DFT results

As measured, the interface of AlAs with GaAs has a valence band offset of 0.4 eV (GaAs's edge is the higher, XPS).
Q: What does HSE06 give for GaAs(110) on AlAs(110)?
A: The ΔE_v (GaAs relative to AlAs) is 0.55 eV.